Computed values

According to DFT-HSE06, Sn_In-N_O in InGaZnO4 (No. 10) (with its cations ordered, on the In site with 6 O neighbours at a mean 2.19 Å and the O site with 1 Ga + 3 In neighbours at a mean 2.15 Å, net spin 1 μB at charge +1 and 0 μB at charge 0) (remark: the pair isn't bound at some charges; such values missed their lab check) has an emission FWHM at 0 K for electron capture in charge state +1 of 0.49 eV.
At the optB88-vdW//rev-vdW-DF2 level, the reaction RhCl(CO)2* → Rh(CO)2* + Cl* on Si-terminated MnP-type RhSi(011) (axes b < a < c) precovered with 7.6 Cl per nm² (1.58 nm² cell) (remark: the same calculation in rev-vdW-DF2 missed its lab check on clean surfaces' barriers; the layer rearranges into a higher form than its reference, and a lower one may exist; any barrier to entering the layer is left out) shows a transition-state energy referenced to the vapour-phase reactant of -1.87 eV.
At the harmonic transition-state theory on RPBE//rev-vdW-DF2 level, the reaction HfCp2Cl* → HfCpCl* + (Cp)* on Hf/N-terminated HfN(100) shows a log10(k1/s⁻¹), forward step, T = 200 °C of 12.4, a log10(k1/s⁻¹), forward step, T = 300 °C of 12.5, a log10(k1/s⁻¹), forward step, T = 400 °C of 12.6 and a log10 of the reverse rate constant in s⁻¹ at 300 °C, per site at unit coverages of 6.0.
According to harmonic transition-state theory on optB88-vdW//rev-vdW-DF2, the bond-breaking step HCOOH* → HCO* + OH* on Ru(10-15) with a pre-adsorbed PhEt layer of 1.8 nm⁻² (1.69 nm² cell, PhEt: ethylbenzene) (remark: the same calculation in rev-vdW-DF2 missed its lab check on clean surfaces' barriers; any barrier to entering the layer is left out) has a log₁₀ of the reaction probability per gas-surface collision at 300 °C, without blocking by the layer of 0.0.
According to HSE06-D3(BJ)//r2SCAN+rVV10, the etch step (*Ge)(*Si)(*SiH)Ge(OH) + H2O(g) + H2O(g) → (*Ge)(*SiH)Ge(OH)2 + *SiH + H2O(g) (H2O breaking the Ge-Si back bond, with a second H2O as the proton's relay) on (100) surface of Si0.5Ge0.5 in the 2×1 reconstruction with one H at each end of every dimer (at the Ge that starts bonded to O at 1.81, Si at 2.40, Si at 2.48 and Ge at 2.45 Å, whose 2.40 Å bond breaks, 1.22 nm² cell) (remark: its k-points omit Γ, so the gap may be too wide; one random arrangement of the alloy) has a bottom of the slab's unoccupied states relative to vacuum at the end of the step, with any evolved gas removed of -3.25 eV.
At the r2SCAN ΔSCF on r2SCAN+rVV10 geometries level, an O atom (in CHO2; bonded to C, and to Hf of the surface; one of 2 alike) of reacted HCOOH (split into CHO2 (on Hf) and H (on O)) on clean monoclinic HfO2(001) slab (coverage 0.95 per nm²) (remark: not checked against measurements; the surface is metastable, as it has a lower form; other products may be lower) shows an EB(O 1s) − EB(O 1s, O bonded to C in HCOOH gas) of -0.55 eV, an initial-state component of the O 1s binding energy shift with respect to O bound to C in gaseous HCOOH of 1.55 eV and a screening contribution to the O 1s binding energy shift with respect to O bound to C in gaseous HCOOH of -2.10 eV.
According to harmonic transition-state theory on rev-vdW-DF2, the bond-breaking step that turns adsorbed TiF3 into adsorbed TiF2 plus fluorine adatom on Si/Ti-terminated Ti5Si3(0001) (remark: this method missed its lab check on barriers; the program warned about an electronic state) has a log10(k1/s⁻¹), forward step, T = 200 °C of 6.5, a log10(k1/s⁻¹), forward step, T = 300 °C of 7.6, a log10(k1/s⁻¹), forward step, T = 400 °C of 8.4 and a log10 of the reverse rate constant in s⁻¹ at 300 °C, per site at unit coverages of 4.1.
According to HSE06-D3(BJ)//r2SCAN+rVV10, the reaction Al(DME)* + 3 F* → Al vacancy + AlF3(DME)(g) (DME = 1,2-dimethoxyethane) at a top Al atom (originally bonded to 6 F) on six-coordinate site of α-AlF3(01-12) (1.92 nm² cell) (remark: not checked against measurements) has an energy required for desorption of the etch product of 6.12 eV.
According to DFT-HSE06, Vac_Ga-In_Ga in GaN (net spin 3 μB at charge 0 and 2 μB at charge -1) (remark: the spin is unsure) has a (0/−1) thermodynamic transition level above the valence band edge of 1.36 eV and a (0/−1) thermodynamic transition level below the conduction band edge of 1.85 eV.
According to LAK on r2SCAN geometries, F-43m AlSb containing 2.7×10²⁰ cm⁻³ of Mg_Al defects (1.56% of Al sites) (periodic array of neutral dopants, at the undoped r2SCAN+rVV10 lattice, no spin-orbit coupling) (remark: not checked against measurements) has a doped-to-undoped band velocity ratio at the Fermi surface, corrected for supercell band folding of 0.94, a retained spectral weight (unfolded band, Fermi surface) of 90 %, a fraction of the band's weight on magnesium at the Fermi surface of 0.5 % and a Fermi-surface band character from the original atom on the dopant site, before substitution of 0.2 %.
At the transition-state theory on RPBE with r2SCAN+rVV10's prefactor level, a single Zn adatom at a B step (with a triangular microfacet) of Au(111) (remark: the same calculation in r2SCAN+rVV10 missed its lab check on barriers; the prefactor is assumed, and may be tenfold off; only a scale, as the barrier is under 3 kT) shows an exchange rate per path for step descent at 250 °C of 9.9e+10 s⁻¹ and an exchange rate per path for step descent at 400 °C of 1.9e+11 s⁻¹.
According to LAK on r2SCAN geometries, a Zn atom (bonded to 4 O; 3.72 Å from the defect) at interstitial H (charge +1; as a hydroxyl; nearest metals Ga at 2.3 Å, Ga at 2.4 Å, Ga at 2.6 Å, Zn at 2.6 Å and Zn at 3.0 Å) in amorphous Ga-Zn-O with Ga:Zn = 2:1 (remark: such values missed their lab check; a learned potential made the glass) has a ⁶⁷Zn NQCC (C_Q) of 24.9 MHz.
At the DFT-r2SCAN level, Ca on Hf's site in HfC (Fm-3m) shows a net Bader charge of calcium of 1.30 e, a magnetic moment on the Ca atom of 0 μ_B, an Ω_rel of 5.3 Å³ and a shortest Ca-C interatomic distance of 2.42 Å.
At the ωB97M-V/C-PCM//B3LYP-D4 level, H3PO4-assisted hydrolysis of the Si–O bond in SiF3-OZr(OH)3 (zirconium silicate cluster model) in aqueous solution (3 further explicit waters, etchant at 1 mol/L, associative path) (remark: this method missed its lab check; the metal has fewer neighbors than in many solids, so may react far more easily than its film; the metal may hold too few waters; forms with a further bridge, which can be much lower, were left out) shows a Gibbs free energy barrier at 25 °C (largest rise from the reactants or any preceding minimum, including off-path minima) of 36.8 kJ/mol and a lg(k/s⁻¹) per bond from Eyring theory at 25 °C and c(etchant) = 1 mol/L of 6.3.
According to PBE0-D3(BJ)/SMD//B3LYP-D4, the aqueous cleavage of the Si-Ge bond of Si(GeH3)(OH)F-GeH3 (a cluster model of SiGe) by HF2⁻ (3 further explicit waters, etchant at 1 mol/L, associative path) (remark: this method missed its lab check; the vibrations don't confirm a saddle) has a Gibbs free energy of TS2 (Si–Ge bond cleavage) relative to the separated reactants at 25 °C of 43.4 kJ/mol.
At the G0W0@ωB97X-D3(BJ)//ωB97X-D3(BJ) level, gaseous Cu(OH)(iPr-amd) (name: (N,N'-diisopropylacetamidinato)(hydroxo)copper) (remark: not checked against measurements) shows a binding energy of occupied level 31 counted down from the HOMO, degenerate levels counted once of 14.2 eV, a binding energy of occupied level 32 counted down from the HOMO, degenerate levels counted once of 14.3 eV, a binding energy of occupied level 33 counted down from the HOMO, degenerate levels counted once of 14.4 eV, a binding energy of occupied level 34 counted down from the HOMO, degenerate levels counted once of 14.7 eV, a binding energy of occupied level 35 counted down from the HOMO, degenerate levels counted once of 14.8 eV and a binding energy of occupied level 36 counted down from the HOMO, degenerate levels counted once of 15.0 eV.
At the DFT-r2SCAN level, wurtzite-type AlN with zinc substituted on 16.7% and zirconium on 16.7% of the cation sites ((0001) film at +3% biaxial strain, one quasi-random Al32Zn8Zr8N48 cell, lowest unconstrained path found for polarization reversal in 48 formula units) (remark: not checked against measurements) shows a ferroelectric switching energy barrier of 56.1 meV per formula unit.
According to PBEsol ΔSCF on r2SCAN+rVV10 geometries, a C atom (in C10H10LaO3; bonded to H, 2 C and La; C-C 1.42 to 1.51 Å, C-La 2.68 Å) of the adsorbed product of the step O-La(C5H5)2* + O3 → O-La(C5H5)(C5H5O3)* (earlier: LaCp3 binds at O-H and loses Cp as CpH) on OH-terminated α-cristobalite SiO2(101) bearing 4.9 single Si–OH groups per square nanometer (coverage 0.61 per nm²) (remark: not checked against measurements; the product may have lower forms) has a core-level C 1s binding-energy shift (relative to C bonded to H, 2 C and La in gaseous LaCp3) of -1.09 eV.
According to HISS, Cl_i in a-In-Ga-Zn-O (In:Ga:Zn = 5:1:6) (at a site where it rests at charge -1 as a chloride ion, with Cl bonded to Zn at 2.42 Å, Ga at 2.63 Å, Zn at 2.79 Å, In at 2.84 Å, Fermi level at the conduction band minimum, against ½Cl2) (remark: a learned potential made the glass; not checked against measurements; one site in one model) has a formation energy in charge state -1 of -1.33 eV.
According to r2SCAN+rVV10, a single V adatom on clean MgO(100) (remark: functionals disagree on its spin) has a nearest-neighbor O distance at the saddle point of the minimum-barrier hop of 2.13 Å, a zTS − z_top(clean) for the lowest-barrier hop of 1.92 Å, a q_Bader at the saddle point of the easiest hop of 0.06 e and an adatom local spin magnetic moment, magnitude, by Hirshfeld analysis at the saddle of the minimum-barrier hop of 2.88 μ_B.
At the rev-vdW-DF2//r2SCAN+rVV10 level, the reaction SiH3Cl(g) → SiH3* + Cl* (dissociative adsorption; SiH3 goes to the Ge atom and Cl to the Sn atom) at neighbouring atoms of two dimers in one row (bare Ge and bare Sn) on otherwise H-saturated Ge(001)(2×1) (2.56 nm² cell) (remark: r2SCAN+rVV10 missed its lab check on barriers) shows a transition-state energy relative to the adsorbed state of 0.60 eV, an energy of the transition state above the separated reactants of 0.19 eV, an Ea,rev of 1.47 eV and an energetic span δE, max(Ej − Ei) with state j after state i of 0.60 eV.
According to DD-PBE0 on HSE06 geometries, Zn_In-Ge_In in bixbyite In2O3 (No. 206) (charge +1, spin 1/2, on the In site with 6 O at a mean 2.18 Å and the In site with 6 O at a mean 2.19 Å, about C1 symmetry, nucleus: Ge with 6 O at 1.89 to 1.98 Å, part of the defect, 5.23 Å from the atom with the most spin) (remark: a lower, rearranged state exists; the sign means little, as η is near 1) has a ⁷³Ge NQCC (eQV_zz/h) of -12.9 MHz.
At the HSE06+D3(BJ) level, a near-interface V_S–O defect in an a-Al2O3/ML MoS2 stack (1.5 Å into the monolayer MoS2 from interface 1) (remark: one site in one model; not checked against measurements) shows an oxygen binding energy (positive when bound, relative to the free atom) for a charge-conserving reaction at q = 0 of 6.88 eV, a binding energy relative to a free O atom, positive if bound, Fermi level at the valence-band top of 1L MoS2 of 6.77 eV, an energy to remove the bound O as a free atom, with EF at mid-gap in monolayer MoS2 of 6.88 eV and a passivation energy relative to a free O atom (positive for binding), EF at the conduction-band edge of monolayer MoS2 of 6.09 eV.
At the LAK on r2SCAN geometries level, β-Ga2O3:Ta (C2/m) with [Ta] = 1.6×10²¹ cm⁻³ (4.17% of the Ga sites) (periodic array of neutral dopants, site beside 6 O, at the undoped r2SCAN lattice, site symmetry m, no spin-orbit coupling) (remark: not checked against measurements) shows a penetration of the Fermi level into the conduction band of 1.361 eV.